First-principles data

According to DFT-PBEsol, tetragonal Fe₄IrSn₃Ta₂Ti (No. 119) has a shear elastic modulus of 85 GPa and a modulus of elasticity of 221 GPa.

According to DFT-r2SCAN, orthorhombic B₂CO (No. 31) has a shear elastic modulus of 166 GPa and a modulus of elasticity of 387 GPa.

According to DFT-r2SCAN, monoclinic BiO₄Tl (No. 14) has a shear elastic modulus of 47 GPa and a modulus of elasticity of 126 GPa.

According to r2SCAN+U, monoclinic Ca₃Mn₂O₁₄Si₄ (No. 15) has a shear elastic modulus of 39 GPa and a modulus of elasticity of 102 GPa.

At the DFT-r2SCAN level, tetragonal AlTi₂V₅ (No. 123) shows a shear elastic modulus of 77 GPa and a modulus of elasticity of 194 GPa.

According to DFT-r2SCAN, RhSeF (P63mc) has a shear elastic modulus of 20 GPa and a modulus of elasticity of 52 GPa.

At the r2SCAN+U level, monoclinic Fe₄KMnO₈ (No. 14) shows a shear elastic modulus of 47 GPa and a modulus of elasticity of 126 GPa.

According to r2SCAN+rVV10, 2H-molybdenum diselenide has a shear elastic modulus of 35 GPa and a modulus of elasticity of 85 GPa.

According to DFT-PBEsol, orthorhombic Fe₄GeMo₄Si₃ (No. 31) has a shear elastic modulus of 108 GPa and a modulus of elasticity of 284 GPa.

At the DFT-r2SCAN level, Sc5Ir2Bi (I4/mcm) shows a shear elastic modulus of 18 GPa and a modulus of elasticity of 50 GPa.

At the DFT-r2SCAN level, hexagonal N₂NiW (No. 194) shows a shear elastic modulus of 160.4 GPa and a modulus of elasticity of 408 GPa.

At the DFT-r2SCAN level, tetragonal Al₄FeZr (No. 123) shows a shear elastic modulus of 83 GPa and a modulus of elasticity of 202 GPa.